Simulation summary

Within rVV10, LuHTeSe (Pm) (remark: without LO-TO splitting) is found to have a highest optical phonon frequency at Γ of 2241 1/cm.

orthorhombic HfMoTi₂N₄ (Pmmm) was studied in DFT (PBEsol) (remark: without LO-TO splitting), where its highest optical phonon frequency at Γ equals 638 1/cm.

Within DFT (PBEsol), TiWCr2 (Fm-3m) (remark: without LO-TO splitting) is found to have a highest optical phonon frequency at Γ of 314 1/cm.

Within rigid-ion Morse (force field), rutile tin dioxide (+1.6% uniaxial strain along [110], other dimensions held) (remark: without LO-TO splitting) is found to have a highest optical phonon frequency at Γ of 836 1/cm. As measured, unstrained SnO2 (rutile, P42/mnm) has a highest zone-centre phonon of 776 cm⁻¹ (single crystal, B2g, Raman).

trigonal magnesium tin nitride (P3m1) was studied in PET-OMAD-S (machine-learned potential) (remark: without LO-TO splitting), where its highest optical phonon frequency at Γ equals 657 1/cm.

tetragonal sodium cadmium phosphate (I-4) was studied in DFT (PBEsol) (remark: without LO-TO splitting), where its highest optical phonon frequency at Γ equals 993 1/cm.

Within DFT (PBEsol), Ag2Al (C2/m) (remark: without LO-TO splitting) is found to have a highest optical phonon frequency at Γ of 252 1/cm.

trigonal Mo₃SSe₃Te₂ (P3m1) (on the lattice of Zr3SSe3Te2) was studied in r2SCAN+rVV10 (remark: without LO-TO splitting), where its highest optical phonon frequency at Γ equals 236 1/cm.

trigonal NaRbTeSe (P3m1) was studied in DFT (PBEsol) (remark: without LO-TO splitting), where its highest optical phonon frequency at Γ equals 143 1/cm.

Co2ZnSn (Fm-3m) was studied in HSE06 hybrid DFT (remark: doubtful; without LO-TO splitting), where its highest optical phonon frequency at Γ equals 178 1/cm.

Within r2SCAN meta-GGA, cubic CdSiF₆ (Fm-3m) (remark: without LO-TO splitting) is found to have a highest optical phonon frequency at Γ of 725 1/cm.

tetragonal Ti₂PdNiZn₂In₂ (P-4m2) was studied in DFT (PBEsol) (remark: without LO-TO splitting), where its highest optical phonon frequency at Γ equals 254 1/cm.

Within SG4, tetragonal Sc₃Pd₂Ni (P4/mmm) (remark: without LO-TO splitting) is found to have a highest optical phonon frequency at Γ of 249 1/cm.

Within SevenNet-l3i5 (machine-learned potential), orthorhombic ZrPbO₄ (Cmmm) (remark: without LO-TO splitting) is found to have a highest optical phonon frequency at Γ of 685 1/cm.

Within DFT-LDA, rhombohedral SnZrCl₆ (R-3) (-0.8% uniaxial strain along [0001]) (remark: without LO-TO splitting) is found to have a highest optical phonon frequency at Γ of 332 1/cm.

Within SevenNet-l3i5 (machine-learned potential), orthorhombic W₃Fe (Cmmm) (remark: doubtful: it relaxed to a cell whose proportions differ from the given one's by over 8%; without LO-TO splitting) is found to have a highest optical phonon frequency at Γ of 245 1/cm.